{"compound": "orthorhombic lead palladium oxide PbPdO2", "space_group": "Imma", "system": "neutral O vacancy, 32-atom cell, from the pure elements", "method": "r2SCAN+rVV10", "ΔEf [eV]": 3.1}
{"compound": "tetragonal zirconium iridium platinum silicide Zr2Ir3PtSi4", "space_group": "P-4m2", "system": "neutral Zr-on-Ir antisite (4-fold site), 40-atom cell, from the pure elements", "method": "DFT-r2SCAN", "ΔEf [eV]": 1.5}
{"compound": "Rh3Pt", "space_group": "Pm-3m", "system": "neutral Rh vacancy, 32-atom cell, Pt-rich", "method": "DFT-HSE06", "remark": "doubtful: it includes the strain energy of another functional's geometry", "ΔEf [eV]": 1.4}
{"compound": "trigonal iridium cobalt lead oxide IrCoPbO6", "space_group": "P312", "system": "neutral Pb self-interstitial, 27-atom cell, from the pure elements", "method": "DFT-PBEsol", "ΔEf [eV]": 0.3}
{"compound": "tetragonal Ir3Rh2 intermetallic", "space_group": "I4/mmm", "system": "neutral Ir vacancy (next to 8 Ir and 4 Rh), 25-atom cell, Rh-rich", "method": "optB88-vdW", "remark": "doubtful: it includes the strain energy of another functional's geometry", "ΔEf [eV]": 1.4}
{"compound": "tetragonal Ta4CuGa intermetallic", "space_group": "I422", "system": "neutral Cu vacancy, 24-atom cell, from the pure elements", "method": "MACE-MPA-0 (machine-learned potential)", "ΔEf [eV]": 1.6}
{"compound": "K2Mn3S4", "space_group": "P2/c", "system": "neutral H interstitial, 36-atom cell, from the pure elements", "method": "DFT-r2SCAN", "remark": "not the ground state", "ΔEf [eV]": 0.6}
{"compound": "cubic Li9 N1 S3", "space_group": "Pm-3m", "system": "neutral N-on-S antisite, 52-atom cell, from the pure elements", "method": "DFT-r2SCAN", "ΔEf [eV]": 5.0}
{"compound": "In2Al5P3Sb4", "space_group": "Cm", "system": "neutral Sb vacancy (site 2 of 4), 42-atom cell, from the pure elements", "method": "DFT-PBEsol", "ΔEf [eV]": 2.9}
{"compound": "monoclinic ordered W0.25Mo0.75S1.75Te0.25", "space_group": "Pm", "system": "neutral Te self-interstitial, 24-atom cell, from the pure elements", "method": "HSE06+D3(BJ)", "remark": "doubtful: it includes the strain energy of another functional's geometry", "ΔEf [eV]": 2.1}
{"compound": "tetragonal palladium copper arsenide Pd4Cu3As", "space_group": "I4/mmm", "system": "neutral As vacancy, 32-atom cell, from the pure elements", "method": "DFT (LDA)", "ΔEf [eV]": 1.6}
{"compound": "rhombohedral lanthanum scandium oxide LaSc3O6", "space_group": "R3", "system": "neutral La vacancy, 40-atom cell, from the pure elements", "method": "DFT-PBEsol", "ΔEf [eV]": 12.3}